Calculated properties

* Ba2SnPbO6 (space group P4/mmm), -2% biaxial strain in the (100) plane: PET-MAD-S 1.6 (machine-learned potential) energy relative to the unstrained structure 11.73 meV per atom, mean biaxial stress (tension positive) -6.481 GPa